DFT results

Within transition-state theory on HSE06-D3(BJ)//r2SCAN+rVV10, the reaction O-H* + Ru(cymene)(chd) → O-Ru(cymene)(chd·H)* (Ru(cymene)(chd) = (1,3-cyclohexadiene)(p-cymene)ruthenium) at a full inhibitor layer of bis(dimethylamino)dimethylsilane (bound by SiMe2(NMe2)2 + H* → SiC4H12N* + C2H7N; 2.1 per nm²), less one molecule per cell, on a-SiO2 (4.1 OH/nm²) (A = 1.45 nm², P = 10 Pa) (remark: not checked against measurements; one patch of a glass that a learned potential made; the reference layer relaxed to a lower form; the slab has a lower form; with estimated vibrations) is found to have an Arrhenius activation energy at 250 °C, relative to the adsorbed state of 0.92 eV, a lg(k/s⁻¹) for the reaction starting from the adsorbed state, 250 °C of 3.1, a log10 of the reverse rate constant in s⁻¹ at 250 °C of 12.3 and a log10 of forward reaction events per site per second at 250 °C, disregarding the reverse reaction of -2.8.